crystal & symmetry & theory & result \\
\hline
Y$_{2}$AgCuO$_{4}$ & P$\bar{6}$m2 & DFT-r2SCAN & elastic modulus c$_{11}$ 185 GPa; elastic modulus c$_{12}$ 65.4 GPa; elastic modulus c$_{13}$ 85.3 GPa; elastic modulus c$_{33}$ 275 GPa; elastic modulus c$_{44}$ 11.2 GPa \\
ZrNbC$_{2}$ & P4/mmm & DFT-r2SCAN & elastic modulus c$_{11}$ 518 GPa; elastic modulus c$_{12}$ 164 GPa; elastic modulus c$_{13}$ 119 GPa; elastic modulus c$_{33}$ 584 GPa; elastic modulus c$_{44}$ 181 GPa; elastic modulus c$_{66}$ 223 GPa \\